{"compound": "wurtzite lithium chloride (11-20)", "system": "5.9 Å thick film", "method": "vdW-DF-cx", "surface energy γ [J m-2]": 0.36}
{"compound": "GaAl4As5", "space_group": "Imm2", "system": "(100) surface, 6.0 Å film", "method": "MACE-MPA-0 (machine-learned potential)", "surface energy γ [J m-2]": 0.64}
{"compound": "half-Heusler ScNiSb (110)", "system": "4.3 Å thick film", "method": "r²SCAN", "surface energy γ [J m-2]": 1.42}
{"compound": "MnFeGe4", "space_group": "I422", "system": "(100) surface, 8.9 Å film", "method": "PBE", "surface energy γ [J m-2]": 1.37}